DFT results

* Li3TcO4 in I-42m, No. 121: r2SCAN meta-GGA QTAIM atomic charge q(O) -1.21 e
* lithium pertechnetate in Cmcm, No. 63: r2SCAN meta-GGA QTAIM atomic charge q(O) -0.88 e
* Li2MoO4 in I-4: r2SCAN meta-GGA QTAIM atomic charge q(O) -1.13 e